DFT results

Within the study of adsorption in HSE06+D4 (starting from r²SCAN's structures), the (001) surface of Ti4In2C (I41/amd) is found to have a ΔE_H* (HSE06+D4) of -0.13 eV.